First-principles data

| compound | symmetry | case | functional | remark | total energy minus that of the Cm configuration in which 48% of pairs are unlike [meV atom⁻¹] |
|---|---|---|---|---|---|
| monoclinic In2Ga5As7 | Cm | ordered Cm structure with 33% unlike-atom pairs | MS2 | doubtful: it includes the strain energy of another functional's geometry | 1.688 |
| monoclinic Ga4Al3As7 | Cm | ordered Cm structure with 43% unlike-atom pairs | GGA-PBEsol | doubtful: it includes the strain energy of another functional's geometry | -0.292 |